Simulation summary

Ba₃GaO in Pm-3m by PET-OMAD-S (machine-learned potential) => average volume per atom 31.1 Å³ per atom
ScAlN₂ in R-3m, +3% (0001) biaxial strain, out-of-plane dimension fixed by HSE06 => calculated direct band gap 2.888 eV
TaNb₂TiN₄ in P3m1, cell parameters taken from TaNb₂VN₄ by HSE06 => near-Fermi-level density of states (DOS, window half-width ≈ 0.2 eV) 0.218 states/eV per atom
LaPdZnGe₂ in I-4m2 by WC => average volume per atom 18.9 Å³ per atom
Ti₅TaIr₂ in P-4m2 by HSE06 (remark: doubtful: it includes the strain energy of another functional's geometry) => formation energy per atom -0.62 eV per atom
ScAgCuMg in F-43m by r²SCAN+rVV10 => average volume per atom 17.3 Å³ per atom
Ba₂AuO₂Br in R-3m by r²SCAN => average volume per atom 27.1 Å³ per atom
BAl₃AsSb₃ in R3m by HSE06 => average volume per atom 24.8 Å³ per atom
Y₂Pd₂Ge in Immm by WC => calculated band gap 0.00 eV
NiCuIn₄ in P4/mmm, at 6 gigapascals by LDA => lowest zone-centre optic mode frequency (negative when imaginary) 88.23 cm-1
VPbO₂ in R-3m, uniaxial strain ε = +3% along [1-100] by CHGNet 0.3.0 (machine-learned potential) => energy relative to the unstrained structure 0.800 meV/atom, longitudinal stress in uniaxial tension (+) or compression (−) 1.617 GPa
Cs₂CaCd₂Se₄ in C2/m, -3% (010) biaxial strain, out-of-plane dimension fixed by PBEsol => lowest zone-centre optic mode frequency (negative when imaginary) 50.14 cm-1, ⟨ε_∞⟩ 5.655, polarization-averaged long-wavelength refractive index 2.378
Ba₂SrNa in P4mm, cell parameters taken from Ba₂SrCa by HISS => calculated band gap 0.00 eV
K₂InGaS₄ in I-4 by r²SCAN (remark: without LO-TO splitting) => highest optical phonon frequency at Γ 362 cm-1
BeZnS2 in P-4m2 by PBEsol => average volume per atom 16.6 Å³ per atom
Fe2Al3Ga in C2, -1% biaxial strain in the (001) plane by r²SCAN => energy relative to the unstrained structure 2.775 meV/atom, avg. in-plane stress (+ = tension) -3.633 GPa
HfGaAl₂ in I4/mmm by PBEsol => calculated band gap 0.00 eV
Ba₂AgCuAs₂ in P-6m2 by SevenNet-0 (machine-learned potential) => formation energy per atom -0.79 eV per atom
YSc₂InN₄ in Cmmm, under biaxial strain of -0.5% in the (001) plane by PET-OMAD-S (machine-learned potential) => energy relative to the unstrained structure 0.737 meV/atom, avg. in-plane stress (+ = tension) -1.944 GPa
Ti₃C₂N in P-3m1, uniaxial strain ε = +2.4% along [1-100] by GFN1-xTB (tight binding) => average volume per atom 9.7 Å³ per atom
La₃H₂FCl₆ in Cm by HSE06+D3(BJ) => average volume per atom 22.2 Å³ per atom
ScAuO₂ in R-3m by AM05 => electron band mass 0.61 m_0
Ca2RuN2 in I4/mmm by r²SCAN (remark: doubtful) => near-Fermi-level density of states (DOS, window half-width ≈ 0.2 eV) 0.403 states/eV per atom
CsI₂ in C2/m by r²SCAN => average volume per atom 55.7 Å³ per atom
VFeSb in P6₃/mmc, uniaxial strain ε = -3% along [1-100] by MS-PBEl => calculated band gap 0.00 eV
SrPtSiGe₂ in Fmm2 by PBEsol => near-Fermi-level density of states (DOS, window half-width ≈ 0.4 eV) 0.320 states/eV per atom, largest normal-mode wavenumber at the simulation cell's Brillouin-zone center 346.3 cm-1, alloy formation enthalpy from the I4mm parent compounds SrPtGe₃ and SrPtSi₃ 8.653 meV/atom
Mo₃Al₂GaSb₃ in Fmm2 by HSE06 => formation energy per atom -0.18 eV per atom
Sc₂SbSe in R-3m by LDA => lowest zone-centre optic mode frequency (negative when imaginary) 149.9 cm-1
Y₃PdZn₂ in P-3m1 by r²SCAN+SOC => formation energy per atom -0.57 eV per atom
InAl₃N₄ in R3m, +3.6% (0001) biaxial strain, out-of-plane dimension fixed by PBEsol (remark: doubtful) => energy relative to the unstrained structure 37.21 meV/atom
Y₂PtTe in R-3m by HSE06 => near-Fermi-level density of states (DOS, window half-width ≈ 0.2 eV) 0.460 states/eV per atom, avg. Fermi velocity v_F 4.021 10⁵ m/s
Na₂AlGaS₄ in I-4 by PET-OMat-S (machine-learned potential) => bulk elastic modulus 36 GPa